DFT results

Q: What does r²SCAN+rVV10 give for scandium(III) sulfide [P2_1/m]?
A: The volume per atom is 21.1 Å³/atom.